DFT results

[r2SCAN meta-GGA] orthorhombic MnFe4 in Fmmm, no. 69: volume = 12.1 Å³ per atom